Task: estimate the r²SCAN result for an O atom (bonded to 2 In and 1 Ga; 3.13 Å from the defect) at an O vacancy holding one H (charge -1; as H on metal; the missing O was bonded to 2 In and 2 Zn; nearest metals Zn at 2.1 Å, In at 2.2 Å, In at 2.3 Å, Zn at 2.3 Å and Ga at 3.4 Å) in amorphous InGaZnO4 of low density (5.24 g/cm³) (remark: such values missed their lab check; a learned potential made the glass; it may ionize in a larger cell; metals trap two of the electrons, and in HSE06 such forms are almost never as stable as charge +1).
Answer: quadrupole coupling C_Q of ¹⁷O 4.76 MHz and field-gradient asymmetry η 0.44